TiTaC2 (space group No. 166), antimony dissolved at low concentration | r2SCAN | C-site substitutional solution enthalpy of Sb 6.58 eV | C-site substitutional solution enthalpy of Sb at solute saturation 6.58 eV | misfit volume of substitutional antimony on the carbon sublattice 19.6 Å^3